DFT results

Within r2SCAN, strontium metavanadate (#60) is found to have a mass density of 4.27 g/cm3, a ΔE vs. competing phases of 23 meV per atom and a cohesive energy E_c of 5.93 eV per atom.
popovite (As₂Cu₅O₁₀) was studied in r2SCAN+U with independent particles and r2SCAN+U's gap, where its difference in optical absorption threshold between polarizations equals 0.08 eV, its ε_∞ (IPA) equals 4.53, its absorption coefficient at 589 nm equals 2.65 per μm and its photovoltaic efficiency limit for an absorber thickness of 30 nm equals 7.1 %.